Computed values

[r2SCAN+rVV10] laurionite-type Ba(OH)I: isochoric specific heat at 298 K = 0.290 J/(g K)
[r2SCAN+rVV10] BiSeI [Pnma, no. 62]: isochoric specific heat at 298 K = 0.176 J/(g K)